Computed values

ordered Sn0.3125Ge0.375Si0.3125 (P1, #1), Al-for-Ge substitution (site 5 of 6), 1 in 12 by r2SCAN => lattice constant a 4.113 Å, lattice constant b 7.234 Å, lattice constant c 14.30 Å, mean distance from the doped site to its 4 nearest neighbours 2.527 Å, change in volume per atom 0.195 %
As7 Re3 (Im-3m, #229), Sn-for-As substitution (next to 1 As and 3 Re), 1 in 28 by LDA (remark: doubtful: it includes the strain energy of another functional's geometry) => substitution energy -0.15 eV
HfGeO4 (I41/amd), (100) surface, 10.0 Å film by r2SCAN => electron affinity 3.59 eV
Se4 Sn1 Ti1 (P-3m1, #164), Sb-for-Sn substitution, 1 in 6 by PET-MAD-S 1.6+D3(BJ) (machine-learned potential) => substitution energy 0.77 eV
Mo2 Nb1 Pt1 (Ama2, #40) by MACE-MPA-0 (machine-learned potential) => lowest optical phonon at the zone centre (negative if imaginary) 54.63 cm⁻¹
SrMn2F6 (P-31m), (10-11) surface, 10.5 Å film by PET-OMat-S (machine-learned potential) => surface energy 0.42 J/m²
HPbOI (C2/m), neutral I vacancy, 32-atom cell by rVV10 => theoretical widest gap near the Fermi level 1.816 eV, theoretical gap between filled and empty levels 0.000 eV
FrSbO3 (P-1), neutral Fr vacancy, 30-atom cell by HSE06 => theoretical widest gap near the Fermi level 2.406 eV, theoretical gap between filled and empty levels 2.406 eV, net spin moment of the cell 1 μB, largest spin moment on one atom 0.580 μB
B2 C1 S3 Zr6 (P-1, #2), Se-for-S substitution (site 1 of 2), 1 in 9 by PBEsol => substitution energy 0.80 eV
FeSi-type RuSi, Cr-for-Ru substitution, 1 in 16 by r2SCAN => lattice constant a 4.700 Å, mean distance from the doped site to its 13 nearest neighbours 2.679 Å, change in volume per atom -0.279 %
Cl1 Hg2 O1 (P-1, #2), Ga-for-Hg substitution (2-fold site), 1 in 16 by HSE06 (remark: doubtful: it includes the strain energy of another functional's geometry) => substitution energy -1.12 eV
B2 C2 Mg1 (Pnnm, #58), neutral vacancy on the B sublattice, 60-atom cell by LDA => net spin moment of the cell 1 μB, largest spin moment on one atom 0.183 μB